Calculated properties

LAK on r²SCAN geometries predicts that an O atom (bonded to 2 In and 1 Ga; 3.90 Å from the defect) at an O vacancy holding one H (charge +1; as H on metal; the missing O was bonded to 1 In and 2 Zn; nearest metals Zn at 1.8 Å, In at 2.2 Å, Zn at 2.3 Å, In at 2.8 Å and Ga at 3.1 Å) in amorphous InGaZnO4 cooled from the melt at 270 K/ps (remark: such values missed their lab check; a learned potential made the glass; includes a lasting rearrangement of the glass) has a C_Q (e²qQ/h) of ¹⁷O of 3.52 MHz.